First-principles data

compound & symmetry & theory & shear modulus [GPa] & Young's modulus [GPa] \\
\hline
Mn3PaO6 & P1 & r²SCAN & 43 & 116 \\
Mg4VO5 & C2/m & r2SCAN+U & 129 & 310 \\